Calculated properties

With r2SCAN meta-GGA, we obtain for the (110) surface of RhInBi (F-43m) (6.8 Å film) a work function of 4.34 eV. With r2SCAN+D3(BJ)-ATM, we obtain for a selenium substitutional on sulfur in 1T-niobium(IV) sulfide (P-3m1, no. 164) (x_Se = 5.56%) a density of states within about 0.4 eV of the Fermi level of 0.477 states/eV per atom. Calculations on Zr3NbC4 (zirconium niobium carbide) (Cmmm, no. 65) with HISS yield a density of states within about 0.4 eV of the Fermi level of 0.166 states/eV per atom. Experimentally, GaAs0.5Sb0.5 (alloy, F-43m) has a band gap of 0.81 eV. With r2SCANh+SOC, we obtain for ordered GaAs0.5Sb0.5 (Pmn21, no. 31) a calculated widest gap near the Fermi level of 0.721 eV and a calculated gap between filled and empty levels of 0.721 eV. Calculations on a neutral Ta-on-Si antisite (site 1 of 2) in ScSi2TaO8 (I-4) (24-atom cell, from the pure elements) with WC (remark: doubtful: it includes the strain energy of another functional's geometry) yield a defect formation energy of 1.35 eV. With HSE06 hybrid DFT, we obtain for neutral ruthenium on the hafnium site (site 2 of 3) in intermetallic Hf5ZrRu6 (Cmmm, no. 65) (36 atoms per supercell) (remark: doubtful: the run may have ended in a false, metastable or unconverged electronic or spin state) a density of states within about 0.4 eV of the Fermi level of 0.259 states/eV per atom. With DFT (PBEsol), we obtain for Ti2Nb3N5 (titanium niobium nitride) (C2/m, no. 12) (remark: without LO-TO splitting) a top optical phonon of 589 cm⁻¹. Calculations on neutral silicon on the carbon site (site 4 of 8) in W3Si5C8 (Cm, no. 8) (32 atoms per supercell) with r2SCAN meta-GGA yield a mean outward shift of the defect site's first shell of neighbours of 0.301 Å and a largest shift of a host atom of 0.919 Å. With r2SCAN meta-GGA, we obtain for an intermetallic V2W5(001) slab (C2/m, no. 12) (slab thickness = 13.7 Å) a surface energy of 3.99 J/m². Experiment gives undoped Ag2MnSnS4 (monoclinic) a band gap of 2.0 eV. Calculations on a germanium substitutional on tin in Ag2MnSnS4 (silver manganese tin sulfide) (I-4, no. 82) (1 of 4 replaced) with evGW@r2SCAN yield a calculated widest gap near the Fermi level of 1.760 eV and a calculated gap between filled and empty levels of 1.760 eV. With DFT (PBEsol), we obtain for a gallium substitutional on tin (next to 3 Ag and 6 Lu) in intermetallic LuAgSn (P31m, no. 157) (1 of 9 replaced) a substitution energy of 0.15 eV. With DFT (PBEsol), we obtain for a neutral Ru vacancy (14-fold site) in Ta5Ru6Cu (Immm) (24-atom cell, from the pure elements) a defect formation energy of 1.55 eV.